crystal  symmetry  theory  enthalpy of formation [eV atom⁻¹]
monoclinic In2SnSr8  C2/m  DFT (r2SCAN)  -0.43